Simulation summary

linear response in PBEsol gives LaCl (space group No. 194) a λe-ph of 0.28.
linear response in PBEsol gives Rh2BH (space group P63/mmc) a λe-ph of 0.41.
linear response in PBEsol predicts that YLiCSe (space group No. 12) has a λe-ph of 0.74.
linear response in PBEsol predicts that B1 ThAs has a λe-ph of 0.33.
linear response in PBEsol predicts that CaF2-type CoSi2 has a λe-ph of 0.38.
linear response in PBEsol gives CsCl-type MgRh (space group Pm-3m) a λe-ph of 0.18.
linear response in PBEsol predicts that IrRbAs (space group No. 129) has a λe-ph of 0.35.
linear response in PBEsol gives RhLaSi (space group No. 198) a λe-ph of 0.35.
linear response in PBEsol gives Ti2MoGa (space group Fm-3m) a λe-ph of 0.33.
linear response in PBEsol gives A15 PbNb3 a λe-ph of 2.52.
linear response in PBEsol gives AgPd2Ra2 (space group No. 71) a λe-ph of 0.30.
linear response in PBEsol gives IrSrP (space group No. 198) a λe-ph of 0.25.
linear response in r2SCAN predicts that AgPd2H2 (space group No. 139) has a λe-ph of 0.24.
linear response in PBEsol predicts that CaRh2Ge2 (space group I4/mmm) has a λe-ph of 0.21.
linear response in PBEsol predicts that PdOsV6 (space group No. 200) has a λe-ph of 0.30.
linear response in PBEsol gives LaInSn2 (space group P4/mmm) a λe-ph of 0.51.
linear response in PBEsol predicts that Th2La (space group No. 164) has a λe-ph of 1.02.
linear response in PBEsol predicts that Bi2MoZr6 (space group No. 189) has a λe-ph of 0.52.
linear response in PBEsol predicts that Ca3Cu2N3 (space group I4/mmm) has a λe-ph of 0.16.
linear response in PBEsol predicts that CaC (space group No. 12) has a λe-ph of 0.35.
linear response in PBEsol gives Pt8Ti (space group No. 139) a λe-ph of 0.31.
linear response in PBEsol predicts that ThSiI (space group No. 164) has a λe-ph of 0.22.
linear response in PBEsol gives ReB3 (space group No. 187) a λe-ph of 0.26.
linear response in PBEsol gives IrCaSi2 (space group No. 63) a λe-ph of 0.68.